MACE-MPA-0 (machine-learned potential) gives Al_{i} (q = 0) in tantalum phosphide (TaP) (I41md) (36-atom simulation cell, P-rich chemical potentials) a ΔEf of 2.7 eV.
vdW-DF predicts that Tl_{Sn} in SnCd3Se4 (I-42m) (1-in-4 replacement) (remark: doubtful: it includes the strain energy of another functional's geometry) has a substitution energy E_sub of 0.2 eV.